Rb₅Gd₂Sc₃O₁₀ [P2/c, #13]
functional: r2SCAN+rVV10
modulus of elasticity in shear: 58 GPa
modulus of elasticity in tension: 146 GPa

BaTa₂O₆ [Pbam, #55]
functional: DD-r2SCANH with spin-orbit coupling
excess of the smallest direct bandgap over the fundamental bandgap at the DD-r2SCANH level: 0.60 eV

HgInAsSe [R3m, #160]
functional: the study of doping limits (r2SCAN+rVV10, against HSE06's band edges)
p-type Fermi level limit above E_v: 0.77 eV

GaRhSiO₅ [Pnnm, #58]
functional: r²SCAN
volume: 11.8 Å³ per atom

GdAl₂₂O₃₄ [P1̄, #2]
functional: r²SCAN
E_f: -3.25 eV atom⁻¹

Nb5Tl2Te2 [I4/mmm]
functional: r2SCAN+rVV10
average surface energy of the equilibrium crystal shape: 0.61 J/m^2
relative area of the most exposed facet family in the Wulff construction: 61 %
flatness of the crystal's equilibrium form: 3.16
elongation of the Wulff shape: 1
E_f of a 5 nm nanoparticle: -0.039 eV atom⁻¹

Zn₁₀Ti₁₉O₄₈ [C2, #5]
functional: r²SCAN
ν of the most intense IR absorption: 237 cm⁻¹
integrated intensity of the strongest infrared band: 11979 km/mol per formula unit
summed intensity of all IR-active modes per unit volume: 112.76 km/mol per Å³
IR intensity ratio I_max/ΣI: 13 %
maximum phonon frequency ω_max at the Gamma point (no NAC): 809 cm⁻¹

CuAlSi2P4 [I-42m]
functional: HSE06
computed E_g: 1.26 eV

Zr₂Ge (312) surface [I4/mcm, #140]
functional: r²SCAN
vacuum work function: 3.77 eV

AcNbO₄ [P2/c, #13]
functional: HSE06
computed E_g: 5.00 eV

SiPSe [Pnna]
functional: r2SCAN+rVV10
volume: 23.2 Å³ per atom

InAlF₄ [Pnma, #62]
functional: r²SCAN
E_f: -3.20 eV atom⁻¹

Bi₂O₂Se [I4/mmm, #139]
functional: r2SCAN+rVV10
modulus of elasticity in shear: 33 GPa
modulus of elasticity in tension: 89 GPa
experiment: Young's modulus = 59.9 GPa

Zn2Sb6Te4Se5S2 [P-3m1]
functional: r2SCAN+rVV10
E_f: -0.33 eV atom⁻¹

Be₅Ge₂Si₃N₁₀ [Pna2₁, #33]
functional: r²SCAN
E_f: -1.14 eV atom⁻¹

WPtAg [P4/nmm, #129]
functional: PBEsol
calculated density: 17.18 g/cm³
E_hull (compound itself excluded from the hull): 54 meV per atom
density of states at the Fermi level: 0.39 per eV per atom

Hg₃ZnBeSe₅ [P1, #1]
functional: r2SCAN+rVV10
modulus of elasticity in shear: 21 GPa
modulus of elasticity in tension: 57 GPa

TlAlS₂ [I4̄2d, #122]
functional: HSE06
computed smallest valence-to-conduction band separation at the same k-point: 3.26 eV
computed E_gap with SO coupling: 2.66 eV

K2B3C13 [P6/mmm], compare: mixture
functional: LDA
computed Kohn–Sham gap in the local-density approximation (LDA): 0.00 eV

CdGeAs₂N₄ [P2₁, #4]
functional: r2SCAN+rVV10
calculated density: 5.46 g/cm³
E_hull (compound itself excluded from the hull): 237 meV per atom
energy of cohesion: 3.73 eV atom⁻¹

FrRu₂P₂ [P4/nmm, #129]
functional: r²SCAN
bulk modulus: 47 GPa

KTa₂S₄ [Pmmn, #59]
functional: r²SCAN
magnetic moment per atom: 0.00 μB/atom

Nd₂Te₃O₁₂ [C2/c, #15]
functional: r²SCAN
calculated density: 6.29 g/cm³
E_hull (compound itself excluded from the hull): 45 meV per atom

FeHfTe [F4̄3m, #216]
functional: HSE06
computed smallest valence-to-conduction band separation at the same k-point: 2.36 eV
computed E_gap with SO coupling: 1.82 eV